Simulation summary

DFT-HSE06 predicts that tetragonal CaBi<sub>2</sub>O<sub>6</sub> in P4<sub>2</sub>/mnm has a theoretical direct band gap of 0.94 eV and a theoretical E<sub>g</sub> (with SOC) of 0.99 eV.

DFT-r2SCAN predicts that rhombohedral PbSc<sub>2</sub>Te<sub>3</sub>Se in R3m has a heat of formation of -1.20 eV/atom.

ensemble Monte Carlo (on r²SCAN's valleys corrected by HSE06) gives LiIn4AlSe3S5 in R3m (bands: hse06, direction: fastest, kelvin: 300, field: 100, length: 50) a transient electron drift velocity averaged over the initial 50 nm at 100 kV/cm of 2.24 10⁷ cm/s and a MC-simulated electron mobility μ<sub>n</sub> along the applied field of 440 cm2/V·s.

DFT-r2SCAN predicts that the (1 1 1) surface plane of cubic Ga<sub>4</sub>SnS<sub>4</sub> in Pa-3 (remark: may be polar) has a surface energy per unit area of 0.72 J m-2.

DFT-HSE06 gives cubic ZnSeS in P2<sub>1</sub>3 a theoretical direct band gap of 2.35 eV.

DFT-r2SCAN gives the (1 0 2) surface plane of tetragonal CoNiSi<sub>4</sub> in I4<sub>1</sub>/amd (no spin) a surface energy per unit area of 1.75 J m-2.

DFT-HSE06 gives Al2Si4O10(O2) in P-1 a theoretical VBM–CBM gap of 5.71 eV.

r²SCAN+rVV10 predicts that the (1 1 1) surface plane of cubic TaRhGe in F-43m (remark: may be polar) has a surface energy per unit area of 2.56 J m-2.